OH-terminated α-cristobalite SiO2(101) with 4.9 OH nm⁻² as single silanols, reaction O-AsCl2* + H2O → O-AsCl(OH)* + HCl (co-reactant's ligand exchange; following O-H* + AsCl3 → O-AsCl2* + HCl; the grafted As is bonded to one O of the surface), cell area 1.63 nm² | transition-state theory on HSE06-D3(BJ)//r²SCAN+rVV10 with a CCSD(T) cluster correction (remark: r2SCAN+rVV10 missed its lab check on barriers; a higher saddle may lie on the way) | log10 of the rate constant of crossing the barrier in s⁻¹ (from the adsorbed state, 300 °C): 2.6 | log10 of the rate constant of crossing the barrier in s⁻¹ (from the adsorbed state, 400 °C): 4.0
Si(100)-2×1 fully terminated by H–Si–Si–H dimers, reaction Si-H* + AlEt3 → Si-Et* + AlHEt2 (ligand's swap with surface hydrogen), cell area 1.18 nm² | transition-state theory on HSE06-D3(BJ)//r²SCAN+rVV10 (remark: not checked against measurements) | log10 of the rate constant of crossing the barrier in s⁻¹ (from the adsorbed state, 100 °C): -1.7 | log10 of the rate constant of crossing the barrier in s⁻¹ (from the adsorbed state, 200 °C): 1.1 | log10 of the rate constant of crossing the barrier in s⁻¹ (from the adsorbed state, 300 °C): 2.9 | log10 of the rate constant of crossing the barrier in s⁻¹ (from the adsorbed state, 400 °C): 4.1